Simulation summary

* MnNi2Zn [Fm-3m], neutral Zn vacancy, 32-atom cell, from the pure elements: SOGGA (remark: doubtful: it includes the strain energy of another functional's geometry) defect formation energy 2.6 eV
* K2NiF4-type dipotassium tetrafluorozincate, neutral oxygen interstitial, vs. pure elements, 35 atoms/cell: PBEsol defect formation energy 2.3 eV
* NbMoS2Se2 [Imm2], neutral niobium vacancy defect (next to 4 S and 2 Se), vs. pure elements, 24 atoms/cell: LDA (remark: doubtful: it includes the strain energy of another functional's geometry) defect formation energy 5.3 eV
* MgLaZnIn2 [I-4m2], neutral Zn vacancy, 25-atom cell, from the pure elements: HSE06 (remark: doubtful: it includes the strain energy of another functional's geometry) defect formation energy 1.5 eV
* GaAlBN3 [P2_1], neutral aluminum vacancy defect, vs. pure elements, 36 atoms/cell: r2SCAN+D4 (remark: doubtful: the cell isn't fully relaxed) defect formation energy 8.2 eV
* In5Ga2AsSb6 [Cm], neutral antimony vacancy defect (site 1 of 6), vs. pure elements, 42 atoms/cell: GAM (remark: doubtful: it includes the strain energy of another functional's geometry) defect formation energy 1.1 eV
* CoPtNi6 [P-6m2], neutral nickel vacancy defect (site 2 of 2), vs. pure elements, 24 atoms/cell: BEEF-vdW (remark: doubtful: it includes the strain energy of another functional's geometry) defect formation energy 1.0 eV
* MgTi2Pt2CuZn2 [P-4m2], neutral Zn-on-Ti antisite, 32-atom cell, from the pure elements: HSE06 (remark: doubtful: it includes the strain energy of another functional's geometry) defect formation energy 0.8 eV
* Sc4IrNiCu2 [R-3m], neutral iridium vacancy defect, vs. pure elements, 32 atoms/cell: HSE06 (remark: doubtful: it includes the strain energy of another functional's geometry) defect formation energy 3.2 eV
* CrAg8 [I4/mmm], neutral Ag vacancy (next to 11 Ag and 1 Cr), 27-atom cell, Cr-rich: MACE-MPA-0 (machine-learned potential) defect formation energy 0.9 eV
* Y2Rh3Si [R-3m], neutral boron interstitial, vs. pure elements, 24 atoms/cell: LDA (remark: doubtful: it includes the strain energy of another functional's geometry) defect formation energy 1.0 eV
* Mg2CdZn5O8 [P3m1], neutral zinc-on-magnesium antisite defect (site 1 of 2), vs. pure elements, 48 atoms/cell: HSE06 defect formation energy 2.3 eV
* Y3SeS2 [P-3m1], neutral selenium vacancy defect, vs. pure elements, 24 atoms/cell: HSE06 (remark: doubtful: it includes the strain energy of another functional's geometry) defect formation energy 3.9 eV
* Sn2BiSbSe5 [Cm], neutral tin-on-antimony antisite defect, vs. pure elements, 36 atoms/cell: r2SCAN+D3(BJ) (remark: doubtful: it includes the strain energy of another functional's geometry) defect formation energy -0.5 eV
* Ca2IrSi [R3m], neutral silicon vacancy defect, vs. pure elements, 28 atoms/cell: PBEsol defect formation energy 2.5 eV
* Ta2CSi [P6_3/mmc], neutral native tantalum interstitial, vs. pure elements, 32 atoms/cell: MACE-MPA-0 (machine-learned potential) defect formation energy 2.0 eV